First-principles data

r²SCAN run on hexagonal CaPd3Au2 (space group P6/mmm, No. 191), palladium-site platinum, 11.1% Pt finished: unit-cell parameter a = 5.395 Å, lattice parameter c = 4.515 Å, mean dopant-site bond length (CN = 8) = 2.717 Å, relative change in volume per atom = 0.126 %
MACE-MPA-0 (machine-learned potential) run on cubic Sb5Se8 (space group F-43m, No. 216) finished: elastic stiffness coefficient c11 = 21.55 GPa, elastic stiffness coefficient c12 = 25.38 GPa, elastic stiffness coefficient c44 = 4.15 GPa
LDA run on tetragonal Sr2H2BrI (space group P4mm, No. 99), neutral strontium vacancy defect (site 1 of 2), 24-atom cell, from the pure elements (remark: doubtful: it includes the strain energy of another functional's geometry) finished: defect formation energy = 7.41 eV
AM05 run on tetragonal Hf2TiGe2 (space group P4/mbm, No. 127), neutral hafnium vacancy defect, 30-atom cell finished: density of states within about 0.4 eV of the Fermi energy = 0.804 states/eV per atom
r²SCAN run on tetragonal Ti2Rh (space group I4/mmm, No. 139), titanium-site lutetium, 1 in 18 finished: ΔE_sub = 1.06 eV
HSE06 run on orthorhombic Ta2WMo2 (space group Fmm2, No. 42), neutral tantalum-on-tungsten antisite defect, 35-atom cell finished: density of states within about 0.4 eV of the Fermi energy = 0.539 states/eV per atom
HISS run on ZrTaNi4Si4 (space group Cmmm) finished: calculated band-gap energy = 0.00 eV
PBEsol run on tetragonal Sc2NiGa (space group P4/mmm, No. 123), (110) surface plane, 4.5 Å film finished: density of states within about 0.2 eV of the Fermi energy = 1.363 states/eV per atom